Computed values

crystal, system, theory, remark, result
H-terminated 4H-SiC(0001) (one H per surface Si), "O atom (in H2O, which has no bond to the surface; bonded to 2 H; accepting an H bond from O) of reacted H2O2 (split into OH (with H from the slab, on Si) and H2O (with no bond to the surface)), coverage 1.02 per nm²", PBEsol ΔSCF on r2SCAN+rVV10 geometries, not checked against measurements; other products may be lower, shift in oxygen 1s binding energy from that of oxygen bonded to hydrogen and oxygen in H2O2 vapor -1.77 eV
amorphous Al2O3 on amorphous InGa3Zn2O8, O atom (bonded to 2 Al at 1.70 to 1.81 Å with an angle of 156°; 4.7 Å from the defect's centre; 3.7 Å into the amorphous Al2O3 from the interface) at an O vacancy (charge 0; 5.2 Å into the amorphous Al2O3 from the interface) in a stack, r2SCAN ΔSCF on HSE06 geometries, atoms' shifts narrowly missed their lab check; one small model of the interface; includes this model's interface dipole, O 1s binding energy shift relative to the average inside the defect-free amorphous InGa3Zn2O8 -1.26 eV
monoclinic HfO2(-111) hydroxylated to 2.3 bridged and 2.3 terminal OH groups/nm², "O atom (in C8H8O2Ru; bonded to C, and to Hf of the surface) of the adsorbed product of the step Ru(chd)(CO)3 → Ru(chd)(CO)2* + CO (chd = 1,3-cyclohexadiene), coverage 0.76 per nm²", PBEsol ΔSCF on r2SCAN+rVV10 geometries, not checked against measurements; the product may have lower forms, core-level O 1s binding-energy shift (relative to O bonded to C in gaseous Ru(chd)(CO)3) -1.21 eV
amorphous InGaZnO4 (cooled at 3 K/ps), "O atom (of a hydroxyl; neighbours Ga at 1.88 Å (which has 4 O), Zn at 2.09 Å (4 O), Zn at 2.39 Å (4 O); H at 0.974 Å; 0.97 Å from the defect) at interstitial H (charge +1; as a hydroxyl; nearest metals Zn at 2.6 Å, Ga at 2.6 Å, Zn at 2.7 Å, In at 2.8 Å and In at 3.2 Å)", HSE06 ΔSCF on r2SCAN geometries, "a learned potential made the glass; includes a lasting rearrangement of the glass; without the cell's charged background, about 0.2 eV higher per unit of positive charge", oxygen 1s core-level binding energy minus its mean value in the film without defects 1.60 eV
pristine TiN(100), "O atom (bonded to S, and to Ti of the surface) of intact adsorbed MeSO3H, coverage 0.86 per nm²", RPBE ΔSCF on r2SCAN+rVV10 geometries, "not checked against measurements; at best metastable, as a reacted form is lower", "core-level O 1s binding-energy shift (relative to O bonded to S in gaseous MeSO3H, after adding the adsorbate-free surface's work function) -1.77 eV"
amorphous In-Ga-Zn-O (In:Ga:Zn = 2:1:1), "O atom (neighbours Ga at 1.92 Å (which has 5 O), In at 2.05 Å (5 O), In at 2.16 Å (6 O); 2.69 Å from the defect) at interstitial H (charge -1; as H on metal; nearest metals Zn at 1.5 Å, Ga at 2.1 Å, In at 2.6 Å, In at 3.2 Å and Ga at 3.5 Å)", HSE06 ΔSCF on r2SCAN geometries, "not checked against measurements; a learned potential made the glass; usually not the lowest form at this charge; without the cell's charged background, about 0.2 eV higher per unit of positive charge", oxygen 1s core-level binding energy minus its mean value in the film without defects -0.38 eV
amorphous In-Ga-Zn-O (In:Ga:Zn = 1:3:6), "O atom (neighbours Zn at 1.90 Å (which has 4 O), Zn at 1.91 Å (4 O), In at 2.00 Å (4 O); 3.73 Å from the defect) at an O vacancy (charge +2; the missing O was bonded to 1 Ga and 2 Zn; nearest metals Ga at 1.8 Å, Zn at 2.6 Å, Zn at 3.0 Å, Zn at 3.3 Å and Zn at 3.5 Å)", HSE06 ΔSCF on r2SCAN geometries, "not checked against measurements; a learned potential made the glass; includes a lasting rearrangement of the glass; without the cell's charged background, about 0.2 eV higher per unit of positive charge", oxygen 1s core-level binding energy minus its mean value in the film without defects -0.54 eV
amorphous HfO2/monolayer MoS2 stack, O atom (bonded to 1 O at 1.44 Å and 3 Hf at 2.29 to 2.32 Å; 1.4 Å from the defect's centre; 3.2 Å into the amorphous HfO2 from the interface) at an O dangling bond (backed by one Hf) (charge +1; 2.4 Å into the amorphous HfO2 from the interface) in a stack, PBEsol ΔSCF on HSE06+D3(BJ) geometries, atoms' shifts narrowly missed their lab check; one small model of the interface; atoms move off their sites, O 1s binding energy shift relative to the average inside the defect-free amorphous HfO2 2.63 eV; initial-state contribution to the O 1s core-level shift relative to the mean line position inside defect-free amorphous HfO2 2.56 eV; core-hole relaxation contribution to the O 1s chemical shift vs. the defect-free a-HfO2 interior average 0.07 eV
"stack of HfO2 (monoclinic, (010) orientation) between TiN(001) electrodes with its oxygen content raised by 3.7 atoms/nm²", O atom (bonded to 1 Al at 1.84 Å and 2 Hf at 2.04 to 2.22 Å; bonded to the added Al; 2.0 Å into the monoclinic HfO2(010) from the electrode's outer plane) at Al on Ti's site (in the electrode's outer plane) in a stack, r2SCAN ΔSCF, atoms' shifts narrowly missed their lab check; one small model of the interface, O 1s BE shift vs. the same atom without the defect 0.27 eV
4H-SiC/SiO2 heterostructure formed on the polar faces, O atom (bonded to 1 H at 1.03 Å and 2 Si at 1.74 to 1.82 Å; 2.8 Å from the defect's centre; 1.0 Å into the amorphous SiO2 from the interface at the Si face (0001) of 4H-SiC) at interstitial H (charge +1; 3.8 Å into the amorphous SiO2 from the interface at the Si face (0001) of 4H-SiC) in a stack, r2SCAN ΔSCF on HSE06 geometries, atoms' shifts narrowly missed their lab check; one small model of the interface; a bond of the stack has broken, O 1s binding energy shift relative to the average inside the defect-free amorphous SiO2 2.11 eV
hydroxylated w-ZnO(0001) with a bridging OH coverage of 5.6 nm⁻², "O atom (in CH3O3S; bonded to S, and to Zn of the surface; accepting an H bond from O; one of 3 alike) of the adsorbed product of the step OH* + MeSO3H → O3SMe* + H2O, coverage 0.92 per nm²", r2SCAN ΔSCF on r2SCAN+rVV10 geometries, not checked against measurements; the slab has an unscreened polarization field; the product may have lower forms, core-level shift (CLS) of O 1s with respect to O bound to S in the free methanesulfonic acid molecule -2.26 eV; initial-state part of the O 1s shift (relative to O bonded to S in gaseous MeSO3H) -0.52 eV; final-state (screening) part of the O 1s shift (relative to O bonded to S in gaseous MeSO3H) -1.74 eV
SiO2 on Si(111), "O atom (bonded to 2 Si at 1.63 to 1.66 Å with an angle of 140°; 3.9 Å from the defect's centre; 0.8 Å into the amorphous SiO2 from the interface) at a Si dangling bond (backed by three Si, a centre of the Pb family) (charge 0; spin moment 1 μB; 0.9 Å into the Si from the interface) in a stack", HSE06 ΔSCF, atoms' shifts narrowly missed their lab check; one small model of the interface; the mean of any spin-split line, O 1s BE shift vs. the same atom without the defect -0.02 eV